When Fe$_{3}$Si$_{2}$Y (space group #194) is calculated with r2SCAN, the μ_0M_s is 0.76 T and the spin polarization ratio at the Fermi level is -4 %. We ran r²SCAN+U+rVV10 on BaCl$_{8}$Fe$_{2}$K (space group #2) and found that its μ_0M_s is 0.31 T and its spin polarization ratio at the Fermi level is -100 %. We ran r²SCAN+rVV10 on Cl$_{8}$Li$_{2}$NpPb (space group #2) and found that its μ_0M_s is 0.11 T. We ran r2SCAN on Co$_{12}$Lu$_{2}$P$_{7}$ (space group #174) and found that its μ_0M_s is 0.30 T and its spin polarization ratio at the Fermi level is 26 %. In the lab, it shows a saturation moment per atom of 0.19 μB. When B$_{4}$Mg$_{3}$Mn$_{5}$O$_{16}$ (space group #1) is calculated with r²SCAN+U, the μ_0M_s is 0.21 T. When CdF$_{6}$MnSr (space group #102) is calculated with r²SCAN+U, the μ_0M_s is 0.41 T. We ran r²SCAN+U on Rb3WF7 (space group P4/mbm) and found that its μ_0M_s is 0.12 T. We ran r²SCAN+U on Fe$_{4}$LaO$_{12}$Sr$_{3}$ (space group #229) and found that its μ_0M_s is 0.85 T and its spin polarization ratio at the Fermi level is 100 %. We ran r2SCAN on BaO$_{12}$Pd$_{3}$Rh$_{4}$ (space group #204) and found that its μ_0M_s is 0.11 T and its spin polarization ratio at the Fermi level is -71 %. When RbPuTe2 (space group P63/mmc) is calculated with r²SCAN+rVV10, the μ_0M_s is 0.38 T. We ran r2SCAN on Mg4ZrAu5 (space group P4/mmm) and found that its μ_0M_s is 0.044 T and its spin polarization ratio at the Fermi level is 12 %. We ran r2SCAN on Fe3Co4Ge2 (space group P-3m1) and found that its μ_0M_s is 1.62 T and its spin polarization ratio at the Fermi level is -41 %. We ran r2SCAN on MnO$_{10}$Pa$_{4}$ (space group #87) and found that its μ_0M_s is 0.18 T and its spin polarization ratio at the Fermi level is -99 %. We ran r2SCAN on Fe$_{8}$W$_{3}$Zr (space group #156) and found that its μ_0M_s is 1.43 T and its spin polarization ratio at the Fermi level is 39 %. We ran r²SCAN+U on F$_{6}$FrMn$_{2}$ (space group #227) and found that its μ_0M_s is 0.70 T and its spin polarization ratio at the Fermi level is 100 %. We ran r2SCAN on Ni$_{8}$Pt$_{3}$W (space group #6) and found that its μ_0M_s is 0.45 T and its spin polarization ratio at the Fermi level is -49 %.